| crystal | space group | system | functional | remark | ¹³C Fermi contact term a [MHz] | ¹³C anisotropic hyperfine parameter b (A∥ = a + 2b) [MHz] | local spin population from Voronoi analysis [electrons] | s-projected spin magnetization within the atom's PAW sphere [electrons] | PAW-sphere p spin population of the atom [electrons] |
|---|---|---|---|---|---|---|---|---|---|
| C | Fd-3m | N on C's site next to S on C's site, charge 0, spin 1/2, about Cs symmetry, nucleus: C with 3 C at 1.49 to 1.53 Å and 1 S at 1.77 Å, 1.77 Å from the atom with the most spin | DFT-HSE06 | this charge is never the stable one | 174 | 11.6 | 0.112 | 0.023 | 0.064 |